Q: What does MACE-MPA-0 (machine-learned potential) give for Ta₅Pt (No. 65)?
A: The formation energy from the elements is -0.19 eV per atom.

Q: What does optB86b-vdW give for Al4SiGe3P4 (Cm) (remark: doubtful: it includes the strain energy of another functional's geometry)?
A: The formation energy from the elements is -0.37 eV per atom.

As measured, unstrained BaTiO3 (P4mm) has a smallest direct gap of 3.05 eV (298 K, optical absorption).
Q: What does hybrid DFT (HSE06) give for rhombohedral BaTiO₃ (No. 160) (+3% biaxial strain parallel to (101̄0))?
A: The calculated minimum direct energy gap is 4.580 eV.

Task: estimate the hybrid DFT (HSE06) result for Ca₂Br₃F (No. 224).
Answer: me* 0.39 m_0

Q: What does PET-OMat-S (machine-learned potential) give for Sn₄AsSbBr₂ (No. 10) (same cell size and shape as Pb₄AsSbBr₂)?
A: The lowest zone-centre optic mode frequency (negative when imaginary) is -39.59 cm⁻¹.

Task: estimate the hybrid DFT (HSE06) result for RbAuF₆ (No. 166) (remark: doubtful).
Answer: me* 3.11 m_0

Q: What does HISS give for In2AlGaTe4 (I-42m)?
A: The calculated E_gap is 0.34 eV.

Q: What does MACE-MPA-0 (machine-learned potential) give for NaInSTe (No. 9) (remark: without LO-TO splitting)?
A: The maximum zone-center phonon frequency (no LO-TO splitting) is 302 cm⁻¹.

Task: estimate the DFT-PBEsol result for TiCrN (P4/nmm).
Answer: mean atomic volume 10.1 Å³/atom

Task: estimate the hybrid DFT (HSE06) result for A15 Mo3Pt (Pm-3n).
Answer: mean density of states in a window of roughly ±0.4 eV centred on EF 0.762 states/eV per atom

Task: estimate the DFT (LDA) result for SiTe₂ (No. 72) (-1.5% biaxial strain parallel to (001)).
Answer: E_strained − E_unstrained 2.022 meV atom⁻¹ and half-trace of the in-plane stress tensor (compression negative) -0.615 GPa

Task: estimate the vdW-DF-cx result for Na₃CrH₆ (No. 148).
Answer: mean atomic volume 11.5 Å³/atom